Calculated properties

DD-RSH-CAM run on zinc-blende Ge₀.₅Si₀.₅, cadmium-on-silicon substitution (CdSi) finished: nearest-neighbor Cd-Ge distance (charge state -2) = 2.49 Å, Cd off-site displacement, q = -2 = 0.01 Å